Simulation summary

## tetragonal indium sulfide (001)/hexagonal zinc oxide (112̄0) interface
r2SCAN+rVV10 with HSE06 band edges results
ΔEv (film relative to the substrate): 0.103 eV
ΔEc (film relative to the substrate): -0.487 eV

## tetragonal InGaP₂ (100) [zincblende (110)] covered by cubic SrTl (110)
r2SCAN+rVV10 with HSE06 band edges results
remark: this method failed a lab check: a barrier's change between two metals on one substrate
φBn: 0.921 eV
φBp: 0.859 eV

## Hg0.1875Mg0.8125S0.625Te0.375/Zn0.625Cd0.375Se0.0625Te0.9375 on ZnTe(001)
HSE06 with spin–orbit coupling results
ΔEc (second layer relative to the first layer): 0.255 eV
ΔEv (first layer relative to the second layer): -0.792 eV
theoretical band gap of the first layer: 2.09 eV
theoretical band gap of the second layer: 1.56 eV

## cubic cadmium sulfide (110) covered by cubic V₃Sn (110)
r2SCAN+rVV10 with HSE06 band edges results
remark: this method failed a lab check: a barrier's change between two metals on one substrate
φBn: 0.444 eV
φBp: 1.67 eV

## tetragonal BaNb₄O₆ (001)/cubic gallium arsenide (110) interface
r2SCAN+rVV10 results
remark: this method failed a lab check: work of separation
work of separation per unit area: 0.771 J/m²

## monoclinic LiTa₃O₈ (110)/cubic zinc telluride (110) interface
r2SCAN+rVV10 with HSE06 band edges results
ΔEv (film relative to the substrate): -4.27 eV
ΔEc (film relative to the substrate): -1.40 eV

## P4/nmm BaZrN2(001) on F-43m CdTe(100)
r2SCAN+rVV10 results
work of separation per unit area: 0.827 J/m²
shortest distance across the interface: 2.16 angstrom
interfacial dipole energy: -2.41 eV

## orthorhombic gadolinium scandate (001)/orthorhombic strontium stannate (001) interface
r2SCAN+rVV10 results
work of separation per unit area: 3.34 J/m²
shortest distance across the interface: 2.06 angstrom
interfacial dipole energy: -0.262 eV

## cerium (001) on top of dititanium nitride (111) (anti-rutile type)
r2SCAN+rVV10 results
interface separation energy: 2.32 J/m²
work of adhesion Wad (at most 2γ_metal): 2.32 J/m²
Young contact angle θY: 54.1 °
vertical distance across the interface: 2.45 angstrom

## Zr4TiN5 (I4/m)
the RPA on formation and cohesion (on r2SCAN's orbitals) results
remark: from hcp Zr and hcp Ti
formation energy in the random phase approximation: -1.80 eV per atom

## Im-3m Ra(100) on Fm-3m CdO(100)
r2SCAN+rVV10 results
shortest distance across the interface: 2.72 angstrom
interfacial dipole energy: -1.14 eV

## Nb3V on amorphous Al2O3
DFT (r2SCAN) results
remark: a learned potential made the glass; this method failed a lab check: effective work function on HfO₂
effective work function: 3.78 eV

## 2D heterostructure calcium iodide/gallium selenide
r2SCAN+rVV10 with HSE06 band edges results
ΔEc (top layer relative to the bottom layer): 0.913 eV

## orthorhombic RuGa₂ (001) covered by hexagonal Nb₄AlC₃ (0001)
r2SCAN+rVV10 with HSE06 band edges results
remark: this method failed a lab check: a barrier's change between two metals on one substrate
φBn: 0.782 eV
φBp: -0.193 eV

## Zr2SnC MAX phase (P63/mmc)
r2SCAN+rVV10 results
ΔEf: -0.92 eV per atom

## tetragonal tellurium dioxide (100)/cubic barium telluride (100) interface
r2SCAN+rVV10 with HSE06 band edges results
ΔEv (film relative to the substrate): -1.95 eV
ΔEc (film relative to the substrate): 0.132 eV

## tetragonal InGaP₂ (100) [zincblende (110)]/monoclinic gallium oxide (100) interface
r2SCAN+rVV10 with HSE06 band edges results
ΔEv (film relative to the substrate): 2.57 eV
ΔEc (film relative to the substrate): 0.180 eV

## Pnma MoO3(100) on Fd-3m Si(100), fit 3
r2SCAN+rVV10 with HSE06 band edges results
ΔEv (film relative to the substrate): -2.14 eV
ΔEc (film relative to the substrate): -0.0487 eV

## trigonal zirconium disulfide (0001)/trigonal CaMg₂Bi₂ (0001) interface, coincidence cell 2
r2SCAN+rVV10 results
work of separation per unit area: 0.624 J/m²
shortest distance across the interface: 2.53 angstrom
interfacial dipole energy: 1.64 eV

## 2D heterostructure carbon monofluoride/bismuth oxyiodide
r2SCAN+rVV10 with HSE06 band edges results
remark: this method failed a lab check: barrier for holes
ΔEv (bottom layer relative to the top layer): 2.28 eV

## orthorhombic beryllium silicon nitride (100)/cubic calcium oxide (100) interface, coincidence cell 2
r2SCAN+rVV10 with HSE06 band edges results
ΔEv (film relative to the substrate): 0.119 eV
ΔEc (film relative to the substrate): 1.31 eV

## hexagonal beryllium oxide (0001)B/rhombohedral alumina (011̄2) interface, coincidence cell 2
r2SCAN+rVV10 with HSE06 band edges results
ΔEv (film relative to the substrate): -0.248 eV
ΔEc (film relative to the substrate): 1.15 eV

## monoclinic lanthanum oxyorthosilicate (100) covered by rhombohedral bismuth (011̄2)
r2SCAN+rVV10 with HSE06 band edges results
remark: this method failed a lab check: a barrier's change between two metals on one substrate
φBn: 3.17 eV
φBp: 3.07 eV

## cubic silver (100)/hexagonal Ba₄Ta₂O₉ (0001) interface
r2SCAN+rVV10 results
shortest distance across the interface: 3.23 angstrom
interfacial dipole energy: 0.874 eV

## 2D heterostructure palladium diselenide/indium monoselenide
r2SCAN+rVV10 results
binding energy per unit area: 13.0 meV/Å²
d_interlayer: 3.32 angstrom
interface dipole potential step: 0.0416 eV

## orthorhombic yttrium scandate (001)/orthorhombic HfGeTe₄ (010) interface, coincidence cell 2
r2SCAN+rVV10 results
work of separation per unit area: 0.424 J/m²
shortest distance across the interface: 2.50 angstrom
interfacial dipole energy: -0.355 eV

## orthorhombic ScAlN₂ (010) [wurtzite (10-10)]/orthorhombic rhodium(III) sulfide (001) interface
r2SCAN+rVV10 results
work of separation per unit area: 1.81 J/m²
shortest distance across the interface: 1.71 angstrom
interfacial dipole energy: -2.68 eV

## Ca2Au2Pb (P4/mbm), (111) surface
DFT (r2SCAN) results
workfunction: 3.35 eV

## 2D heterostructure magnesium bromide/tungsten ditelluride
r2SCAN+rVV10 with HSE06 band edges results
ΔEc (top layer relative to the bottom layer): 1.37 eV

## trigonal tin diselenide (0001)/tetragonal Ag₂BaGeS₄ (100) interface
r2SCAN+rVV10 with HSE06 band edges results
ΔEv (film relative to the substrate): -0.756 eV
ΔEc (film relative to the substrate): -1.11 eV

## interface of InₓGa₁₋ₓP (x = 0.75) with AlAs₁₋ₓSbₓ (x = 0.5), pseudomorphic on InP(110)
HSE06 with spin–orbit coupling results
ΔEc (second layer relative to the first layer): 0.627 eV
ΔEv (first layer relative to the second layer): -0.369 eV
theoretical band gap of the first layer: 1.26 eV
theoretical band gap of the second layer: 1.52 eV

## trigonal AgScSe₂ (0001) covered by cubic TiRu (111), coincidence cell 2
r2SCAN+rVV10 with HSE06 band edges results
remark: this method failed a lab check: a barrier's change between two metals on one substrate
φBn: 0.259 eV
φBp: 1.09 eV